DFT results

compound  symmetry  functional  mean atomic volume [Å³/atom]
In3GaSnSb2Te  Cm  r2SCAN+rVV10  34
In2Ge2Te  R-3m  r2SCAN+rVV10  31
KGe2N3  Cmc2_1  r2SCAN+rVV10  13
Mg30CoVO32  P4/mmm  r2SCAN+U  9